Computed values

ωB97M-V/C-PCM//B3LYP-D4 gives the Ge–N bond-breaking step in wet etching of surface-oxidized germanium nitride by aqueous HF with H₃O⁺ (Ge(OH)₃-NH₂ cluster) (3 further explicit waters, etchant at 1 mol/L, its parts already together, associative path) (remark: this method missed its lab check; the change with temperature is unreliable) a log10 of the Eyring rate per bond in s⁻¹ (80 °C, 1 mol/L of preassociated etchant) of 4.3.

DLPNO-CCSD(T)/CBS//B3LYP-D4 plus ωB97M-V/SMD solvation gives the aqueous cleavage of the Si-N bond of Si(NH2)(OH)2-NHSiH3 (a cluster model of silicon nitride) by water (3 further explicit waters, in pure water, associative path) (remark: this method missed its lab check; the change with temperature is unreliable; ωB97M-V's Si-N barriers are far below those from measured etch rates) a log10 of the Eyring rate per bond in s⁻¹ (80 °C, in pure water) of 2.3 and a log10 of the Eyring rate per bond in s⁻¹ (160 °C, in pure water) of 2.8.

LC-ωPBE-D3(BJ)/SMD//B3LYP-D4 gives aqueous-phase Ge–H bond breaking by F⁻ attack on a GeH(GeH₃)₂–H cluster representing germanium (3 further explicit waters, etchant at 1 mol/L, direct path with no adduct) (remark: this method missed its lab check; the change with temperature is unreliable; ωB97M-V's barriers for Ge and SiGe are far above those from measured etch rates) a log10 of the Eyring rate per bond in s⁻¹ (80 °C, 1 mol/L of etchant) of -15.4.

PBE0-D3(BJ)/SMD//B3LYP-D4 predicts that F⁻-induced Si–H bond scission in the SiGe model cluster Si(GeH₃)₂(SiH₃)–H in water (3 further explicit waters, etchant at 1 mol/L, associative path) (remark: this method missed its lab check; the change with temperature is unreliable) has a log10 of the Eyring rate per bond in s⁻¹ (80 °C, 1 mol/L of etchant) of -7.0.

LC-ωPBE-D3(BJ)/SMD//B3LYP-D4 predicts that the aqueous cleavage of the Si-O bond of Si(CH2SiH3)(OH)2-OSiH3 (a cluster model of a low-k film or a silane's monolayer) by H3PO4 (3 further explicit waters, etchant at 1 mol/L, associative path) (remark: this method missed its lab check; the change with temperature is unreliable) has a log10 of the Eyring rate per bond in s⁻¹ (80 °C, 1 mol/L of etchant) of -1.3 and a log10 of the Eyring rate per bond in s⁻¹ (160 °C, 1 mol/L of etchant) of -0.8.

PBE0-D3(BJ)/SMD//B3LYP-D4 predicts that the aqueous reaction in which F⁻ breaks the Ge-Ge bond of the Ge model cluster Ge(GeH₃)₂(OH)-GeH₃ (3 further explicit waters, etchant at 1 mol/L, direct path with no adduct) (remark: this method missed its lab check; the change with temperature is unreliable; ωB97M-V's barriers for Ge and SiGe are far above those from measured etch rates) has a log10 of the Eyring rate per bond in s⁻¹ (80 °C, 1 mol/L of etchant) of -7.8.

r²SCAN-D4/SMD//B3LYP-D4 gives the aqueous-phase attack of the OH⁻ ion that cleaves the Si–N bond of Si(NH₂)₃-NHSiF₃ (a cluster representing silicon nitride) (3 further explicit waters, etchant at 1 mol/L, associative path) (remark: this method missed its lab check; the change with temperature is unreliable; ωB97M-V's Si-N barriers are far below those from measured etch rates) a log10 of the Eyring rate per bond in s⁻¹ (80 °C, 1 mol/L of etchant) of 1.9.

r²SCAN-D4/SMD//B3LYP-D4 predicts that aqueous Sn-O scission with OH⁻ as the etching species (Sn(OH)₃-OSn(OH)₃ cluster for SnO₂) (1 further explicit water, etchant at 1 mol/L, hydrolysis) (remark: this method missed its lab check; the change with temperature is unreliable; the metal has fewer neighbors than in many solids, so may react far more easily than its film; the metal may hold too few waters; with so few waters the separated reactants lie too high, so the etchant seems too reactive; ωB97M-V's barriers on metals are below measured ones; forms with a further bridge, which can be much lower, were left out) has a log10 of the Eyring rate per bond in s⁻¹ (80 °C, 1 mol/L of etchant) of 6.2.

r²SCAN-D4/SMD//B3LYP-D4 predicts that the aqueous cleavage of the Ge-H bond of GeH(GeH3)2-H (a cluster model of germanium) by HO2⁻ (keeping its O-O bond) (3 further explicit waters, etchant at 1 mol/L, direct path with no adduct) (remark: this method missed its lab check; the change with temperature is unreliable; ωB97M-V's barriers for Ge and SiGe are far above those from measured etch rates) has a log10 of the Eyring rate per bond in s⁻¹ (80 °C, 1 mol/L of etchant) of -4.2.

ωB97M-V/C-PCM//B3LYP-D4 predicts that the wet-etch step in which HCl in water breaks the In-Sb bond of the InSb cluster model In(OH)₂(H₂O)-SbH₂ (3 further explicit waters, etchant at 1 mol/L, its parts already together, a path on which the metal first binds the new group) (remark: this method missed its lab check; the change with temperature is unreliable; the metal has fewer neighbors than in many solids, so may react far more easily than its film; the metal may hold too few waters; ωB97M-V's barriers on metals are below measured ones) has a log10 of the Eyring rate per bond in s⁻¹ (80 °C, 1 mol/L of preassociated etchant) of -9.9.

PBE0-D3(BJ)/SMD//B3LYP-D4 predicts that the Ge–H bond-breaking reaction between NH₃ and the GeH(GeH₃)₂–H cluster model of Ge in water (3 further explicit waters, etchant at 1 mol/L, direct path with no adduct) (remark: this method missed its lab check; the change with temperature is unreliable; ωB97M-V's barriers for Ge and SiGe are far above those from measured etch rates) has a log10 of the Eyring rate per bond in s⁻¹ (80 °C, 1 mol/L of etchant) of -14.2.

LC-ωPBE-D3(BJ)/SMD//B3LYP-D4 gives the aqueous oxidation of the Si-Si bond of SiH2(SiH3)-SiH3 (a cluster model of silicon) by H2O2 with H3O⁺ (3 further explicit waters, etchant at 1 mol/L, its parts already together, one-step oxidation) (remark: this method missed its lab check; the change with temperature is unreliable) a log10 of the Eyring rate per bond in s⁻¹ (80 °C, 1 mol/L of preassociated etchant) of -12.4.

LC-ωPBE-D3(BJ)/SMD//B3LYP-D4 predicts that the aqueous-phase attack of the H₂F₃⁻ ion that cleaves the Si–N bond of Si(NH₂)₃-N(SiH₃)₂ (a cluster representing silicon nitride) (3 further explicit waters, etchant at 1 mol/L, associative path) (remark: this method missed its lab check; the change with temperature is unreliable; probably overstates the barrier, as another protonated group would leave first; ωB97M-V's Si-N barriers are far below those from measured etch rates) has a log10 of the Eyring rate per bond in s⁻¹ (80 °C, 1 mol/L of etchant) of 1.7.

ωB97M-V/C-PCM//B3LYP-D4 gives the wet-etch step in which HF in water breaks the Si-O bond of the SiO₂ cluster model Si(OSiH₃)(OH)₂-OSiH₃ (6 further explicit waters, etchant at 1 mol/L, associative path) (remark: this method missed its lab check; the change with temperature is unreliable) a log10 of the Eyring rate per bond in s⁻¹ (80 °C, 1 mol/L of etchant) of 0.9.

LC-ωPBE-D3(BJ)/SMD//B3LYP-D4 predicts that the Si-Cl cleavage reaction between the HF₂⁻ anion and halogen-etched silicon in aqueous media (cluster model: Si(SiH₃)₃-Cl) (3 further explicit waters, etchant at 1 mol/L, direct path with no adduct) (remark: this method missed its lab check; the change with temperature is unreliable; rough, as its top isn't a saddle) has a log10 of the Eyring rate per bond in s⁻¹ (80 °C, 1 mol/L of etchant) of 3.2.

PBE0-D3(BJ)/SMD//B3LYP-D4 predicts that B-O bond cleavage in [BF(OH)₂-OH]⁻ by HF in aqueous solution (3 further explicit waters, etchant at 1 mol/L, dissociative path) (remark: this method missed its lab check; the change with temperature is unreliable) has a log10 of the Eyring rate per bond in s⁻¹ (80 °C, 1 mol/L of etchant) of 6.9.

PBE0-D3(BJ)/SMD//B3LYP-D4 gives aqueous acid attack by H₃O⁺ on cluster-modeled low-k organosilicate (SiF₃-CH₃) with hydrolytic Si-C bond rupture (1 further explicit water, etchant at 1 mol/L, associative path) (remark: this method missed its lab check; the change with temperature is unreliable; with so few waters the separated reactants lie too high, so the etchant seems too reactive) a log10 of the Eyring rate per bond in s⁻¹ (80 °C, 1 mol/L of etchant) of -18.2 and a log10 of the Eyring rate per bond in s⁻¹ (160 °C, 1 mol/L of etchant) of -13.9.

LC-ωPBE-D3(BJ)/SMD//B3LYP-D4 predicts that the aqueous cleavage of the Si-O bond of SiF3-OAs(OH)2 (a cluster model of arsenic-doped oxide) by HF with H3O⁺ (3 further explicit waters, etchant at 1 mol/L, its parts already together, associative path) (remark: this method missed its lab check; the change with temperature is unreliable) has a log10 of the Eyring rate per bond in s⁻¹ (80 °C, 1 mol/L of preassociated etchant) of 5.8.

r²SCAN-D4/SMD//B3LYP-D4 gives the aqueous cleavage of the Si-Si bond of SiH2-SiH2 in the ring SiH2(SiH2)5 (a cluster model of amorphous silicon) by water (3 further explicit waters, in pure water, associative path) (remark: this method missed its lab check; the change with temperature is unreliable) a log10 of the Eyring rate per bond in s⁻¹ (80 °C, in pure water) of -6.3 and a log10 of the Eyring rate per bond in s⁻¹ (160 °C, in pure water) of -4.3.

ωB97M-V/C-PCM//B3LYP-D4 predicts that the aqueous cleavage of the Si-N bond of Si(NHSiH3)2(OH)-NHSiH3 (a cluster model of silicon nitride) by water (helped by F⁻) (3 further explicit waters, etchant at 1 mol/L, associative path) (remark: this method missed its lab check; the change with temperature is unreliable; ωB97M-V's Si-N barriers are far below those from measured etch rates) has a log10 of the Eyring rate per bond in s⁻¹ (80 °C, 1 mol/L of etchant) of -2.8.

r²SCAN-D4/SMD//B3LYP-D4 gives hydrolysis of the Si–Ge bond in the SiGe cluster model SiHF₂-GeH₃ by H2O in aqueous solution (3 further explicit waters, in pure water, associative path) (remark: this method missed its lab check; the change with temperature is unreliable; ωB97M-V's barriers for Ge and SiGe are far above those from measured etch rates) a log10 of the Eyring rate per bond in s⁻¹ (80 °C, in pure water) of 3.3 and a log10 of the Eyring rate per bond in s⁻¹ (160 °C, in pure water) of 3.7.

ωB97M-V/C-PCM//B3LYP-D4 predicts that acid hydrolysis of the Ge–O bond in the GeO₂ cluster model Ge(OH)₃-OGe(OH)₃ by aqueous H₃O⁺ (3 further explicit waters, etchant at 1 mol/L, associative path) (remark: this method missed its lab check; the change with temperature is unreliable; probably too high, as the hydronium must stay beside the bond) has a log10 of the Eyring rate per bond in s⁻¹ (80 °C, 1 mol/L of etchant) of 1.0 and a log10 of the Eyring rate per bond in s⁻¹ (160 °C, 1 mol/L of etchant) of 0.9.

ωB97M-V/C-PCM//B3LYP-D4 gives the aqueous cleavage of the Si-O bond of Si(CH2NH2)(OH)2-OSiH3 (a cluster model of a low-k film or a silane's monolayer) by water (3 further explicit waters, in pure water, associative path) (remark: this method missed its lab check; the change with temperature is unreliable) a log10 of the Eyring rate per bond in s⁻¹ (80 °C, in pure water) of 5.4 and a log10 of the Eyring rate per bond in s⁻¹ (160 °C, in pure water) of 6.6.

LC-ωPBE-D3(BJ)/SMD//B3LYP-D4 gives the aqueous cleavage of the Si-O bond of Si(OSiH3)2(CH3)-OSiH3 (a cluster model of a low-k organosilicate) by water (helped by H2PO4⁻) (3 further explicit waters, etchant at 1 mol/L, associative path) (remark: this method missed its lab check; the change with temperature is unreliable) a log10 of the Eyring rate per bond in s⁻¹ (80 °C, 1 mol/L of etchant) of -0.8 and a log10 of the Eyring rate per bond in s⁻¹ (160 °C, 1 mol/L of etchant) of -0.2.

ωB97M-V/C-PCM//B3LYP-D4 gives the Si(NH₂)(OH)₂-N(SiH₃)₂ + H₃O⁺ acid hydrolysis reaction in water (Si–N cleavage, silicon nitride cluster model) (3 further explicit waters, etchant at 1 mol/L, associative path) (remark: this method missed its lab check; the change with temperature is unreliable; ωB97M-V's Si-N barriers are far below those from measured etch rates) a log10 of the Eyring rate per bond in s⁻¹ (80 °C, 1 mol/L of etchant) of 6.2 and a log10 of the Eyring rate per bond in s⁻¹ (160 °C, 1 mol/L of etchant) of 5.5.

PBE0-D3(BJ)/SMD//B3LYP-D4 gives the aqueous cleavage of the Zn-O bond of Zn(OH)(H2O)2-OIn(OH)2(H2O) (a cluster model of an oxide of In, Ga, Zn or Sn, such as IGZO or ITO) by HCl (3 further explicit waters, etchant at 1 mol/L, its parts already together, a path on which the metal first binds the new group) (remark: this method missed its lab check; the change with temperature is unreliable; the metal has fewer neighbors than in many solids, so may react far more easily than its film; the metal may hold too few waters; ωB97M-V's barriers on metals are below measured ones; forms with a further bridge, which can be much lower, were left out) a log10 of the Eyring rate per bond in s⁻¹ (80 °C, 1 mol/L of preassociated etchant) of 8.2.

DLPNO-CCSD(T)/CBS//B3LYP-D4 plus ωB97M-V/SMD solvation gives Si–O scission (cluster: Si(OSiH₃)₂(CH₃)-OSiH₃, model for: low-k OSG, etchant: aq. HF₂⁻) (3 further explicit waters, etchant at 1 mol/L, associative path) (remark: this method missed its lab check; the change with temperature is unreliable) a log10 of the Eyring rate per bond in s⁻¹ (80 °C, 1 mol/L of etchant) of 0.7.

PBE0-D3(BJ)/SMD//B3LYP-D4 predicts that the Si–H bond-breaking reaction of Si(OSiH₃)₂(SiH₃)–H, a cluster model for native SiO_x on Si, with OH⁻(aq) (3 further explicit waters, etchant at 1 mol/L, associative path) (remark: this method missed its lab check; the change with temperature is unreliable) has a log10 of the Eyring rate per bond in s⁻¹ (80 °C, 1 mol/L of etchant) of 5.0.

r²SCAN-D4/SMD//B3LYP-D4 gives the aqueous cleavage of the Sb-O bond of Sb(OH)2-OSb(OH)2 (a cluster model of the native oxide of a III-V compound of Sb) by water (3 further explicit waters, in pure water, associative path) (remark: this method missed its lab check; the change with temperature is unreliable) a log10 of the Eyring rate per bond in s⁻¹ (80 °C, in pure water) of 3.8 and a log10 of the Eyring rate per bond in s⁻¹ (160 °C, in pure water) of 3.6.

PBE0-D3(BJ)/SMD//B3LYP-D4 predicts that Ga–O bond cleavage in Ga(OH)₂(H₂O)-OGa(OH)₂(H₂O) (a cluster model of Ga₂O₃) by H₂O₂ in aqueous solution with the reagent's O–O bond left intact (3 further explicit waters, etchant at 1 mol/L, a path on which the metal first binds the new group) (remark: this method missed its lab check; the change with temperature is unreliable; the metal has fewer neighbors than in many solids, so may react far more easily than its film; the metal may hold too few waters; ωB97M-V's barriers on metals are below measured ones; forms with a further bridge, which can be much lower, were left out) has a log10 of the Eyring rate per bond in s⁻¹ (80 °C, 1 mol/L of etchant) of 6.3.

LC-ωPBE-D3(BJ)/SMD//B3LYP-D4 gives the cleavage of the Si–N bond of the silicon nitride cluster model Si(NH₂)F₂-N(SiH₃)₂ by HF in aqueous solution (3 further explicit waters, etchant at 1 mol/L, associative path) (remark: this method missed its lab check; the change with temperature is unreliable; ωB97M-V's Si-N barriers are far below those from measured etch rates) a log10 of the Eyring rate per bond in s⁻¹ (80 °C, 1 mol/L of etchant) of 5.2.

LC-ωPBE-D3(BJ)/SMD//B3LYP-D4 gives the wet-etch step in which H₃PO₄ in water breaks the Si-N bond of the SiCN cluster model Si(NH₂)₃-NHCH₃ (3 further explicit waters, etchant at 1 mol/L, associative path) (remark: this method missed its lab check; the change with temperature is unreliable; probably overstates the barrier, as another protonated group would leave first; ωB97M-V's Si-N barriers are far below those from measured etch rates) a log10 of the Eyring rate per bond in s⁻¹ (80 °C, 1 mol/L of etchant) of 6.0 and a log10 of the Eyring rate per bond in s⁻¹ (160 °C, 1 mol/L of etchant) of 7.4.